lutetium silver sulfide LuAgS2 in I41md; r²SCAN+rVV10; atomic volume: 20.7 A^3/atom
NaRh2Si2 in I4/mmm; r²SCAN; magnetic moment: 0.00 μB/atom
lithium scandium hafnium nitride LiScHf2N4 in I-4m2; GGA-PBEsol; magnetic moment: 0.00 μB/atom
calcium mercury oxide CaHg2O2 in R-3m; r²SCAN+rVV10; ρ_calc: 8.22 g/cm3; energy relative to the most stable decomposition products: 37 meV/atom; cohesive energy (E_coh): 3.41 eV per atom
Hf-Cd compound Hf2Cd in I4/mmm; r²SCAN; ρ(300 K) for 8 nm × 8 nm wire from r2SCAN: 46.1 μΩ·cm
lithium bismuth palladium oxide LiBiPd2O4 in P4/nmm; r²SCAN; formation enthalpy: -1.15 eV per atom
Rb-Au compound Rb3Au7 in Cmmm; r²SCAN; transparency bandwidth above the lowest plasmon energy: 0.00 eV; width of the hyperbolic energy window: 0.12 eV; CIE 1976 a,b chroma: 10; color coordinate L*: 67; color coordinate a*: 0.00; CIE 1976 colour parameter b*: -10
Zn(OH)I in Cc; DD-r²SCANH with spin-orbit coupling; theoretical Eg: 5.36 eV
tetragonal β-bismuth oxide; r²SCAN, of the electrons alone, at long wavelengths; refr. index: 2.391; birefringence: 0.028; vs expt.: Bi2O3 (P21/c): refractive index = 2.45 (at 589 nm)
Li4Zn5Si3 in P-6m2; r²SCAN+rVV10; energy relative to the most stable decomposition products: 78 meV/atom; N(EF): 0.19 per eV per atom
ZnBe3Se4 in P-43m; r²SCAN; atomic volume: 18.5 A^3/atom
Ba2TiSnO6 in Fm-3m; r²SCAN, of the electrons alone, at long wavelengths; refr. index: 2.207; birefringence: 0.000